DFT results

At the HSE06 level, GdSiO in No. 12 (-2% uniaxial deformation along [11-20]) shows a mean atomic volume of 17.6 Å^3/atom. At the r2SCAN level, YNi3Si2 in Cmmm shows a mean atomic volume of 13.5 Å^3/atom. According to SevenNet-0 (machine-learned potential), Ca6SnPbNF in No. 216 has a mean atomic volume of 24.2 Å^3/atom. According to GFN1-xTB (tight binding), C3Si2 in No. 141 has a mean atomic volume of 9.8 Å^3/atom. According to HSEsol, CaYIrRh3 in No. 160 has a mean atomic volume of 17.0 Å^3/atom. At the r2SCAN level, BaCdPt2O6 in No. 38 shows a mean atomic volume of 12.6 Å^3/atom. At the PBEsol level, Rh2CuSi in No. 225 shows a mean atomic volume of 12.4 Å^3/atom. According to rVV10, Sn2Pt2S6TeSe in No. 8 has a mean atomic volume of 23.0 Å^3/atom. At the r2SCAN level, KCN in Pmmn shows a mean atomic volume of 22.5 Å^3/atom. According to PET-MAD-S 1.6+D3(BJ) (machine-learned potential), Cu2In2SeSTe2 in No. 5 has a mean atomic volume of 25.9 Å^3/atom. According to r2SCAN, BaSrMg4In2Ga2 in Amm2 has a mean atomic volume of 26.9 Å^3/atom. At the r2SCAN level, CdTl2SiSe4 in I-42m shows a mean atomic volume of 27.5 Å^3/atom.